HSE06 ΔSCF on r2SCAN+rVV10 geometries gives a C atom (in C4H11N2Sb; bonded to 2 H and N) of the adsorbed product of the step O-Sb(NMe2)2* + H → O-Sb(NMe2)(NMeCH2)* + H2 (earlier: Sb(NMe2)3 binds at O-H and loses NMe2 as HNMe2) on SiO$_{2}$(101) (α-cristobalite, single SiOH: 4.9 nm⁻²) (coverage 0.61 per nm²) (remark: its lab check passed, but had no case like this; the product may have lower forms; less sure, as electrons probably drifted into a level that the hole pulls down; about the mean of a spin-split line) a C 1s core-level binding energy (CLBE, from the surface's pre-adsorption vacuum level, aligned to one measured peak) of 290.15 eV.

r2SCAN ΔSCF on r2SCAN+rVV10 geometries gives a C atom (bonded to H and 3 F) of intact adsorbed CHF3 on HfO$_{2}$(001) (monoclinic, fluorinated, bridging F: 7.6 nm⁻²) (coverage 0.95 per nm²) (remark: its lab check passed, but had no case like this; one of several forms of this termination; the surface is metastable, as it has a lower form; less sure, as electrons probably drifted into a level that the hole pulls down) a C 1s core-level binding energy (CLBE, from the surface's pre-adsorption vacuum level, aligned to one measured peak) of 298.23 eV.